When CdHgZn3Te5 (11-20) (R3m) (slab thickness = 4.4 Å) is calculated with HSE06, the calculated band gap is 2.73 eV.
We ran vdW-DF-cx on Sr3MgIn2 (P4/mmm) (remark: doubtful) and found that its density of states within about 0.2 eV of the Fermi level is 0.702 states/eV per atom.
We ran LDA on NaTaN2 (110) (I-42d) (slab thickness = 11.3 Å) and found that its ionization potential is 4.16 eV.
When V_Y^0 in YRh2NiSi2 (Imma) (periodic cell with 36 atoms) is calculated with SOGGA, the density of states within about 0.4 eV of the Fermi level is 0.373 states/eV per atom.
We ran MACE-MPA-0 (machine-learned potential) on Ni6BSn2 (Fm-3m) and found that its bulk modulus is 157 GPa.
We ran r2SCAN+rVV10 on the (110) surface of Ni4AgAl5 (P4/mmm) (8.1 Å film) and found that its work function is 4.78 eV.
We ran HSE06 on Au3Sn3Bi2Sb (P1) and found that its density of states within about 0.4 eV of the Fermi level is 0.379 states/eV per atom.
We ran GAM on ZnAlGaSe4 (Imma) and found that its volume is 23.2 Å³/atom.
When Ti6Sn2O (Fm-3m) is calculated with r2SCAN, the density of states within about 0.2 eV of the Fermi level is 1.231 states/eV per atom.
We ran PBEsol on V_Sr^0 (site 2 of 2) in Sr3GeSe4 (Pmn21) (pure-element reservoirs, 32-atom supercell) and found that its formation energy is 5.61 eV.
We ran HSE06 on the (001) surface of Ti7Mn2 (C2/m) (17.9 Å film) and found that its density of states within about 0.2 eV of the Fermi level is 0.769 states/eV per atom.
When ScPtAgZn (110) (F-43m) (slab thickness = 4.5 Å) is calculated with HSE06 (remark: doubtful: it includes the strain energy of another functional's geometry), the surface energy is 1.09 J/m2.
When V_As^0 (site 2 of 2) in Al5As3Se3 (Pm) (periodic cell with 33 atoms) is calculated with r2SCAN+rVV10, the net spin moment of the cell is 1 μB and the largest spin moment on one atom is 0.092 μB.
We ran rVV10 on a 2D sheet of MgV2O2F8 (C2/m) (2-layer slab) and found that its ionization potential is 9.84 eV.
When V_P^0 (site 3 of 5) in InGaAl3P5 (Cm) (pure-element reservoirs, 30-atom supercell) is calculated with HSE06 (remark: doubtful: it includes the strain energy of another functional's geometry), the formation energy is 4.80 eV.
When the (100) surface of SrAu5Ga (I-4m2) (7.1 Å film) is calculated with PBEsol, the surface energy is 0.93 J/m2.
When Zr4C2SbS (P-6m2) is calculated with HSE06 (remark: doubtful: it includes the strain energy of another functional's geometry), the formation energy is -1.25 eV/atom.
When Co_Si^0 in CoAlSi (P21/m) (periodic cell with 36 atoms) is calculated with PBEsol (remark: doubtful: the average over energy may be far from the value at the Fermi level itself, and can even change the other way), the density of states within about 0.4 eV of the Fermi level is 0.498 states/eV per atom.
We ran HSEsol on B1 AmP (110) (slab thickness = 10.0 Å) and found that its density of states within about 0.2 eV of the Fermi level is 0.299 states/eV per atom, its spin polarisation near the Fermi level is 90.18 % and its largest spin moment on one atom is 5.948 μB.
When a neutral O vacancy in IrCoPbO6 (P312) (27-atom cell) is calculated with r2SCAN, the density of states within about 0.4 eV of the Fermi level is 0.396 states/eV per atom, the spin polarisation near the Fermi level is -16.75 % and the largest spin moment on one atom is 0.840 μB.
We ran GW (G0W0 from PBEsol) on a sheet of In3Ga3S2Te4 (Cm) (1 layer) and found that its calculated band gap is 2.49 eV.
When InGaB3Sb5 (Cm) is calculated with PET-MAD-S 1.6 (machine-learned potential), the shear modulus (Hill average) is 47.32 GPa, the Young's modulus (Hill average) is 116.2 GPa, the highest zone-centre vibration of the computed cell is 566.8 cm⁻¹, the Poisson's ratio (Hill average) is 0.228, the Vickers hardness (empirical estimate) is 7.145 GPa and the longitudinal speed of sound in a polycrystal is 4.710 km/s.
We ran PBEsol on Sc3Zr2N4 (R-3m) and found that its volume is 12.9 Å³/atom.
When Fe3Si4 (010) (C2/m) (slab thickness = 3.6 Å) is calculated with HSE06, the work function is 4.37 eV.